1. a-SiO2 with a surface OH coverage of 4.1 per nm², reaction C4H11O3Si* + H* → Si(nBu)(OH)3 at a full inhibitor layer of butyltrihydroxysilane (bound by Si(nBu)(OH)3 + H* → SiC4H11O2* + H2O; 2.8 per nm²), 1.45 nm² supercell: transition-state theory on r²SCAN+rVV10 (remark: this method missed its lab check on layers' densities and losses; one patch of a glass that a learned potential made; the slab has a lower form) Arrhenius activation energy of desorption of the gaseous product (250 °C) 1.30 eV, log10 of the prefactor of desorption of the gaseous product in s⁻¹ (250 °C) 19.3, log10 of the rate constant of desorption of the gaseous product in s⁻¹ (250 °C) 6.8